Simulation summary

- gaseous S(NHMe)(NEtMe), name: (ethylmethylamido)(methylamido)sulfur: ωB97M-V//ωB97X-D3(BJ) N 2p component of the MO emptied upon vertical ionization 55 %, S 3p component of the MO emptied upon vertical ionization 27 %, H 1s component of the MO emptied upon vertical ionization 11 %, C 2p component of the MO emptied upon vertical ionization 4 %, hole-orbital RMS radius (vertical ionisation) 1.9 angstrom
- GaP (F-43m), Si on Ga's site at the Ga core of the 30° Shockley partial, Burgers vector 1/6⟨112⟩, line along ⟨110⟩, glide plane (111), core structure: glide set, with its core atoms paired along the line, one defect per 15.4 Å of line: r2SCAN d_min(Si–X) in bulk, X = any neighboring atom, charge state +1 2.29 angstrom, Löwdin partial charge of Si in the bulk for the +1 charge state 0.47 e